Computed values

crystal  case  theory  remark  electronic free energy relative to AbC AcB stacking with 3×10¹³ electrons per cm² [meV per unit cell]
stack of two oppositely oriented PtSe2 monolayers halfway between the AbC AcB and AbC BaC arrangements  planes listed from the bottom, A/B/C for anions, doped via symmetric top and back gates, Fermi-Dirac smearing of 300 K, atomic coordinates frozen  LDA  not checked against measurements  34.99
an antiparallel bilayer of HfS2 midway between AbC AcB and AbC BaC stacking  sites lettered from the bottom, anions in capitals, doped by two symmetric gates, carriers at 300 K, atoms held fixed  rev-vdW-DF2  not checked against measurements  11.58